compound	case	method	minimum W-Si distance from the solute [Å]	minimum W-Co distance from the solute [Å]	Bader charge of solute W [e]	Voronoi volume of the W solute [Å^3]
W substituting for Si at the Σ9 (221)[1-10] symmetric tilt grain boundary in fluorite CoSi2	energetically preferred site, 1.27 nm² of boundary area per solute atom	DFT-r2SCAN	2.45	2.63	0.46	12.6